First-principles data

formula & case & theory & remark & quadrupole coupling C_Q of ⁶⁷Zn [MHz] & field-gradient asymmetry η \\
\hline
amorphous InGaZnO$_4$ generated with a cooling rate of 3 K/ps & Zn atom (bonded to 4 O at 1.87 to 2.14 Å), undefected host, quenched structure no. 4 & DFT-r2SCAN & such values missed their lab check; a learned potential made the glass & -24.9 & 0.47 \\